Computed values

[r²SCAN] a-Ga-Zn-O (cation ratio Ga:Zn = 1:1), Zn atom (with a share of the trapped electrons; neighbours O at 1.98, 1.98 and 2.28 Å; nearest metal Ga at 2.38 Å; 2.39 Å from the defect) at interstitial H (charge -1; as a hydroxyl; nearest metals Ga at 2.3 Å, Zn at 2.4 Å, Zn at 2.6 Å, Zn at 2.7 Å and Zn at 2.9 Å) (remark: such values missed their lab check; a learned potential made the glass; metals trap two of the electrons): ⁶⁷Zn C_Q = 27.2 MHz, quadrupolar asymmetry parameter ηQ = 0.63
[HSE] α-gallium(III) oxide [#167], Ni substitutional on Ga (Ni_{Ga}) (remark: this charge state isn't settled): closest nickel–oxygen distance, charge state +3 = 1.80 Å, magnitude of the Ni displacement from its lattice site for defect charge +3 = 0.30 Å
[RPBE//r²SCAN+rVV10] (0001) surface of β-Si3N4 covered by 6.0 NH2 and 6.0 NH per nm², reaction N-H* + Sb(NMe2)3 → N-Sb(NMe2)2* + HNMe2 (first ligand exchange), surface supercell of 1.50 nm² (remark: not checked against measurements; includes a rearrangement after desorption): E_des (product) = -1.12 eV
[DD-r²SCAN] wurtzite aluminum nitride, Be–H defect pair (Be_{Al}–H_{i}), charge-state-specific ground-state geometry (remark: not checked against measurements): defect relaxation volume for q = 0 = 0.1 Å^3, rate of change of formation energy with (001) in-plane biaxial tensile strain at charge 0 = 103 meV/%, strain derivative of the defect formation energy under uniaxial tension along [100], charge state 0 = 37 meV/%